1. TlGeBr$_{2}$Cl (Cm, No. 8): r2SCAN+rVV10 shifted to the HSE06 gap calculated excess of the optical onset over the energy gap 0.07 eV, E$_{onset}$ (direct absorption, α = 10/μm) 2.46 eV, 589 nm absorption coefficient due to k-conserving transitions 6.3 per μm, maximum theoretical PV efficiency for a 0.5-micrometer-thick absorber (direct absorption only) 30.8 %
2. LaUO$_{2}$Cl$_{2}$ (P4mm, No. 99): r2SCAN+U shifted to the HSE06 gap calculated excess of the optical onset over the energy gap 0.33 eV, E$_{onset}$ (direct absorption, α = 10/μm) 3.25 eV, 589 nm absorption coefficient due to k-conserving transitions 0.00 per μm, maximum theoretical PV efficiency for a 0.5-micrometer-thick absorber (direct absorption only) 11.6 %
3. Tl2NbBr2Cl4 (C2/m): r2SCAN+rVV10 shifted to the HSE06 gap calculated excess of the optical onset over the energy gap 0.26 eV, E$_{onset}$ (direct absorption, α = 10/μm) 2.91 eV, 589 nm absorption coefficient due to k-conserving transitions 0.024 per μm, maximum theoretical PV efficiency for a 0.5-micrometer-thick absorber (direct absorption only) 6.1 %
4. MnSn$_{2}$Se$_{3}$ (Pnma, No. 62): r2SCAN+rVV10 shifted to the HSE06 gap calculated excess of the optical onset over the energy gap 0.36 eV, E$_{onset}$ (direct absorption, α = 10/μm) 1.88 eV, 589 nm absorption coefficient due to k-conserving transitions 18 per μm, maximum theoretical PV efficiency for a 0.5-micrometer-thick absorber (direct absorption only) 21.5 %
5. TlScSe2 (P63/mmc): r2SCAN+rVV10 shifted to the HSE06 gap calculated excess of the optical onset over the energy gap 1.50 eV, E$_{onset}$ (direct absorption, α = 10/μm) 3.04 eV, 589 nm absorption coefficient due to k-conserving transitions 0.021 per μm, maximum theoretical PV efficiency for a 0.5-micrometer-thick absorber (direct absorption only) 3.9 %
6. TiBrCl$_{2}$ (Amm2, No. 38): r2SCAN+U+rVV10 shifted to the HSE06 gap calculated excess of the optical onset over the energy gap 1.25 eV, E$_{onset}$ (direct absorption, α = 10/μm) 3.99 eV, 589 nm absorption coefficient due to k-conserving transitions 0.00 per μm, maximum theoretical PV efficiency for a 0.5-micrometer-thick absorber (direct absorption only) 3.7 %
7. Ba$_{3}$PN (Pmc2$_{1}$, No. 26): r2SCAN+rVV10 shifted to the HSE06 gap calculated excess of the optical onset over the energy gap 0.15 eV, E$_{onset}$ (direct absorption, α = 10/μm) 2.59 eV, 589 nm absorption coefficient due to k-conserving transitions 2.3 per μm, maximum theoretical PV efficiency for a 0.5-micrometer-thick absorber (direct absorption only) 23.7 %
8. Tl$_{2}$MnSnSe$_{4}$ (I$\bar{4}$2m, No. 121): r2SCAN+rVV10 shifted to the HSE06 gap calculated excess of the optical onset over the energy gap 0.81 eV, E$_{onset}$ (direct absorption, α = 10/μm) 2.22 eV, 589 nm absorption coefficient due to k-conserving transitions 5.8 per μm, maximum theoretical PV efficiency for a 0.5-micrometer-thick absorber (direct absorption only) 13.7 %